| Formula | Space group | Method | E_form [eV/atom] |
|---|---|---|---|
| Nb2Se3 | P21/m | PET-OMat-S (machine-learned potential) | -0.84 |